Simulation summary

Compound & Case & Functional & Remark & Result \\
\hline
Mg at the (10$\bar{1}$2)[1$\bar{2}$10] symmetric tilt grain boundary of hcp Ru & one solute atom per 0.69 nm² & DFT-r2SCAN & only its sign was checked against measurements & Rice-Wang strengthening energy per solute atom (positive = strengthening, negative = embrittling), solute in its most stable site on either fracture surface -1.75 eV; change in the Griffith work of interfacial separation due to the solute (most stable site on either fracture surface) -0.41 J/m2 \\
reduced-density amorphous InGaZnO$_4$ (ρ = 5.24 g cm⁻³) & O atom (bonded to 3 In; 3.96 Å from the defect) at interstitial H (charge -1; as H on metal; nearest metals Zn at 1.8 Å, In at 1.9 Å, Zn at 2.7 Å, Ga at 2.7 Å and In at 2.8 Å) & DFT-r2SCAN & not checked against measurements; a learned potential made the glass; usually not the lowest form at this charge; includes a lasting rearrangement of the glass; without the cell's charged background, about 0.2 eV higher per unit of positive charge; with the core hole its sign may differ & O 1s binding energy shift in the initial-state approximation, relative to the O mean in the pristine film -0.52 eV; initial-state ΔBE(O 1s) vs. the same atom without the defect -0.15 eV \\
gaseous GeI4 & name: germanium tetraiodide & r²SCAN-D4//ωB97X-D3(BJ) & not checked against measurements; probably a little low, as the bonds to iodine come out too short & E(neutral) − E(anion) with both at the neutral equilibrium geometry 1.93 eV; anion vertical electron detachment energy (VEDE) 3.01 eV \\
Ba-substituted perovskite SrTiO$_3$ (1 Ba on Sr sites per 4 formula units) & stress-free, space group Pm, pseudocubic axes a ≤ b ≤ c & r²SCAN+rVV10 & this method missed its lab check; a lower form of the perovskite cell exists; the cell is polar, so this may be a frozen ferroelectric's response; omits the quantum motion that keeps real SrTiO3 non-polar & soft TO mode frequency for E ∥ a 71 cm⁻¹; soft-mode frequency (E ∥ b) 100 cm⁻¹; soft TO mode frequency for E ∥ c 100 cm⁻¹; a-axis soft-mode contribution normalized to the a-axis ionic dielectric constant 0.93; ratio of the soft-mode dielectric strength to the ionic permittivity along b 0.31; soft-mode fraction of the ionic dielectric tensor component ε$_{ion}$,cc 0.31 \\
Si-Si bond cleavage in SiH(SiH$_3$)(OH)-SiH$_3$ (a cluster model of silicon) by F⁻ in aqueous solution & 3 further explicit waters, etchant at 1 mol/L, associative path & ωB97M-V/C-PCM//B3LYP-D4 & this method missed its lab check; no saddle was found, so a constrained structure stands in for it & ΔG(TS2, Si–Si cleavage) vs. separated reactants at 25 °C 46.5 kJ/mol \\
the fcc Cu(111) / 11 atomic planes of N-terminated rock-salt TiN(111) / fcc Cu(111) junction & listed from the bottom up, matched at 13:9:13 surface cells, strained by up to 1%, each crystal's close-packed rows turned from the last one's by 14° then 14°, the two leads aligned & PBEsol + Landauer transport & the same calculation in r2SCAN missed its lab check on sharp joins of pure metals; an idealized interface & RA product 2.39 fΩ m²; average reflection probability R 72.7 %; Landauer–Büttiker conductance per unit area 0.3039 ×10¹⁵ S/m² \\
gas-phase reaction Ru(acac)3 + H2 → RuH(acac)2 + Hacac & acac: acetylacetonato & transition-state theory on ωB97M-V//PBE0-D3(BJ) & not checked against measurements; oxidative addition wasn't searched & log10 k$_{eff}$ (s⁻¹) per molecule at 100 Pa co-reactant pressure and 200 °C -7.9; log10 k$_{eff}$ (s⁻¹) per molecule at 100 Pa co-reactant pressure and 300 °C -5.8; log10 k$_{eff}$ (s⁻¹) per molecule at 100 Pa co-reactant pressure and 400 °C -4.3 \\
native copper oxide modeled as Cu$_2$O(100) with 5.6 bridging OH nm⁻² & reaction MoCl5 → MoCl4* + Cl*, 1.43 nm² cell, gas at 10 Pa & transition-state theory on rev-vdW-DF2//r²SCAN+rVV10 & this method missed its lab check on sticking probabilities; a lower path may exist; a spin crossing wasn't calculated; an electron probably moves on adsorption; includes a rearrangement of the surface; the product can fall back, so it assumes a further step that takes 1 s; the product is barely a minimum; with estimated vibrations & lg(r$_{net}$ / s⁻¹) per site, competing pathways excluded, T = 150 °C -4.9; lg(r$_{net}$ / s⁻¹) per site, competing pathways excluded, T = 250 °C -4.0; lg(r$_{net}$ / s⁻¹) per site, competing pathways excluded, T = 350 °C -3.4; lg(r$_{net}$ / s⁻¹) per site, competing pathways excluded, T = 450 °C -4.1 \\